First-principles data

compound & symmetry & method & result \\
\hline
orthorhombic CaY$_{2}$O$_{4}$ & Pnma, orthorhombic & r2SCAN meta-GGA & rms displacement at 298 K (O, a) 0.090 Å; rms displacement at 298 K (O, b) 0.077 Å; rms displacement at 298 K (O, c) 0.084 Å \\
triclinic CaSi$_{2}$B$_{2}$O$_{8}$ & P$\bar{1}$, triclinic & r2SCAN meta-GGA & rms displacement at 298 K (B, a) 0.057 Å; rms displacement at 298 K (B, b) 0.062 Å; rms displacement at 298 K (B, c) 0.061 Å; rms displacement at 298 K (O, a) 0.060 Å; rms displacement at 298 K (O, b) 0.061 Å; rms displacement at 298 K (O, c) 0.059 Å \\
monoclinic NbVO$_{4}$ & P2$_{1}$/c, monoclinic & r2SCAN+U & rms displacement at 298 K (O, a) 0.071 Å; rms displacement at 298 K (O, b) 0.072 Å; rms displacement at 298 K (O, c) 0.071 Å \\
LiVO2 & C2/m & r2SCAN+U & rms displacement at 298 K (O, a) 0.072 Å; rms displacement at 298 K (O, b) 0.068 Å; rms displacement at 298 K (O, c) 0.074 Å \\
rhombohedral Sr$_{6}$YFe(BO$_{3}$)$_{6}$ & R$\bar{3}$, rhombohedral & r2SCAN+U & rms displacement at 298 K (B, c) 0.074 Å; rms displacement at 298 K (B, perpendicular to c) 0.078 Å; rms displacement at 298 K (O, c) 0.086 Å; rms displacement at 298 K (O, perpendicular to c) 0.096 Å \\
monoclinic La$_{4}$N$_{2}$Te$_{3}$ & C2/m, monoclinic & r2SCAN+rVV10 & rms displacement at 298 K (Te, a) 0.109 Å; rms displacement at 298 K (Te, b) 0.099 Å; rms displacement at 298 K (Te, c) 0.128 Å \\
CaTeO4 & Pbcn & r2SCAN meta-GGA & rms displacement at 298 K (O, a) 0.094 Å; rms displacement at 298 K (O, b) 0.087 Å; rms displacement at 298 K (O, c) 0.090 Å \\
monoclinic EuPSe$_{3}$ & P2$_{1}$/c, monoclinic & r2SCAN+rVV10 & rms displacement at 298 K (Se, a) 0.118 Å; rms displacement at 298 K (Se, b) 0.118 Å; rms displacement at 298 K (Se, c) 0.111 Å \\